Simulation summary

bare (111) face of copper, reaction C4H10N* → C4H9* + HN* at a full inhibitor layer of butylamine (bound by BuNH2 → C4H10N* + ½ H2; 6.1 per nm²), 1.48 nm² supercell; r²SCAN+rVV10; q_Bader of the reacting Cu atom at the transition state: 0.34 e; q_Bader of the reacting C atom at the transition state: -0.10 e; q_Bader of the reacting N atom at the transition state: -1.08 e